Pb₂AlNbO₆ (lead aluminum niobium oxide) (P4/mmm)
functional: LDA
computed band gap: 0.90 eV

WTiS₂Te₂ (P-6m2)
functional: LDA
DOS within ~0.2 eV of E_F: 0.594 states/eV per atom

Nb₄VC₂N₃ (P-6m2), uniaxial strain ε = -1.5% along [11-20]
functional: LDA
DOS within ~0.2 eV of E_F: 0.485 states/eV per atom

K₂TaNbO₆ (potassium tantalum niobium oxide) (Fm-3m)
functional: LDA
average volume per atom: 12.3 A^3/atom

ZnCdGaSc₃O₈ (R3m)
functional: MACE-MPA-0 (machine-learned potential)
Hill-averaged shear modulus G_H: 56.42 GPa
Hill-averaged Young's modulus: 150.3 GPa
C11: 244.2 GPa
C12: 114.4 GPa
C13: 95.38 GPa
C33: 246.2 GPa

ordered Ge₀.₂₅Si₀.₇₅O₂ (C2/m), under biaxial strain of +0.8% in the (001) plane
functional: PET-OMat-S (machine-learned potential)
energy difference ΔE with respect to the unstrained lattice: 1.700 meV per atom
mean biaxial stress (tension positive): 4.026 GPa

anti-Ruddlesden–Popper Ca₄As₂O, uniaxial strain ε = +2% along [001]
functional: HSE06@PBE
computed band gap: 2.17 eV

ScVBr6 (P-31m), on the lattice of ScVCl6
functional: PBE+D3(BJ)
computed band gap: 0.00 eV